{"formula": "AlSiTe", "sg": "R-3m, rhombohedral", "xc": "r2SCAN+rVV10", "mean atomic volume [Å^3/atom]": 27.1}
{"formula": "PbCdTeO₆", "sg": "P312, trigonal", "xc": "r²SCAN", "volumetric mass density [g/cm3]": 7.44, "decomposition energy (negative if stable) [meV atom⁻¹]": 29, "atomization energy per atom [eV per atom]": 3.68}
{"formula": "PuO₂(SO₄)", "sg": "P-1, triclinic", "xc": "r2SCAN+rVV10", "volumetric mass density [g/cm3]": 5.52, "decomposition energy (negative if stable) [meV atom⁻¹]": -58, "atomization energy per atom [eV per atom]": 5.11}
{"formula": "ZnGe₂S₂Br₂", "sg": "Pm, monoclinic", "xc": "r²SCAN", "volumetric mass density [g/cm3]": 3.84, "decomposition energy (negative if stable) [meV atom⁻¹]": 68, "atomization energy per atom [eV per atom]": 3.08}
{"formula": "Co₃Ir₂Ga₄Al", "sg": "C2/m, monoclinic", "case": "(0 0 1) surface plane", "xc": "r²SCAN", "surface energy [J/m2]": 1.60}
{"formula": "MgZn₂O₃", "sg": "Immm, orthorhombic", "xc": "r²SCAN", "volumetric mass density [g/cm3]": 5.87, "decomposition energy (negative if stable) [meV atom⁻¹]": 64, "atomization energy per atom [eV per atom]": 4.20}
{"formula": "SrBe₃O₄", "sg": "P-62c, hexagonal", "case": "ion: Cu, by: interstitial, directions: 1", "xc": "a search for hops corrected in HSE06 (with a learned potential, which alone relaxed some or all structures)", "lowest barrier to long-range interstitial Cu migration with the HSE06 hybrid functional [eV]": 1.47}
{"formula": "NaCr₄Tc(CO)₂₀(C₂HNF₂)₃(CN)F₂", "sg": "P1, triclinic", "xc": "r2SCAN+rVV10", "mean atomic volume [Å^3/atom]": 13.7}
{"formula": "Zn6PtO8", "sg": "Fm-3m", "case": "(210) surface", "xc": "r²SCAN", "remark": "may be polar", "surface energy [J/m2]": 1.40}
{"formula": "SrSn₂TeSe₂", "sg": "P-3m1, trigonal", "xc": "r2SCAN+rVV10", "compression modulus [GPa]": 49}
{"formula": "BiB₇O₁₂", "sg": "P1, triclinic", "xc": "r²SCAN", "heat of formation [eV per atom]": -2.38}
{"formula": "PbBe₃O₄", "sg": "P-62c, hexagonal", "xc": "HSE06", "calculated lowest direct bandgap [eV]": 4.49}